Computed values

crystal; symmetry; method; result
Co4Ga3Ge; R3, #146; PBEsol+DMFT at 600 K with a fixed double counting, paramagnetic; "DMFT-calculated electronic gap of the paramagnet 0.0 eV; mass renormalisation factor within DMFT 1.60; γ per formula unit (DMFT) 31.9 mJ/(mol K²); maximum instantaneous local moment along a single axis (DMFT) 1.41 μ_B; maximum single-axis long-lived local moment of the paramagnetic phase from DMFT 0.34 μ_B"
Mn5Ga6; C2/m, #12; PBEsol+DMFT at 600 K with a fixed double counting, paramagnetic; "DMFT-calculated electronic gap of the paramagnet 0.0 eV; maximum instantaneous local moment along a single axis (DMFT) 3.32 μ_B; maximum single-axis long-lived local moment of the paramagnetic phase from DMFT 3.10 μ_B"
FeGaSn; Fddd; r²SCAN+DMFT at 600 K with a fixed double counting, paramagnetic; "DMFT-calculated electronic gap of the paramagnet 0.0 eV; maximum instantaneous local moment along a single axis (DMFT) 2.10 μ_B; maximum single-axis long-lived local moment of the paramagnetic phase from DMFT 1.34 μ_B"
ZrTiC2; R-3m, #166; r²SCAN+DMFT at 600 K with a fixed double counting, paramagnetic; "DMFT-calculated electronic gap of the paramagnet 0.0 eV; mass renormalisation factor within DMFT 1.02; γ per formula unit (DMFT) 1.3 mJ/(mol K²); maximum instantaneous local moment along a single axis (DMFT) 1.45 μ_B; maximum single-axis long-lived local moment of the paramagnetic phase from DMFT 0.01 μ_B"